Calculated properties

## diamond-cubic Ge (space group Fd-3m), Sb on Ge's site next to interstitial O, at the measured lattice, charge +1
r2SCAN results
remark: such values missed their lab check; one k-point can split like atoms by about 0.3 eV
initial-state chemical shift of the germanium 2p binding energy for one atom 1.7 Å from the centre of the defect, referenced to the perfect lattice: 0.26 eV
initial-state chemical shift of the germanium 2p binding energy for one atom 2.8 Å from the centre of the defect, referenced to the perfect lattice: 0.47 eV
initial-state chemical shift of the germanium 2p binding energy for one atom 3.0 Å from the centre of the defect, referenced to the perfect lattice: 0.46 eV
initial-state chemical shift of the germanium 2p binding energy for one atom 3.2 Å from the centre of the defect, referenced to the perfect lattice: -0.02 eV
initial-state chemical shift of the germanium 2p binding energy for one atom 3.5 Å from the centre of the defect, referenced to the perfect lattice: 0.11 eV
Ge 2p binding energy shift from the defect-free crystal in the initial-state approximation, for one atom 3.6 Å from the defect centre (lower value of 2 site types at this distance): 0.17 eV